Calculated properties

one extra Sb atom in phosphosilicate glass whose P:Si atomic ratio is 1:8, charge 0, mean over cells
functional: DFT-r2SCAN
remark: the glass is a bond-switching model
Bader charge of Sb (at the transition state of migration): 0.50 e
net spin moment (at the transition state of migration): 1.7 μB
distance from Sb to its nearest atom (at the transition state of migration): 2.36 Å
strain energy of the glass (at the transition state of migration): 2.78 eV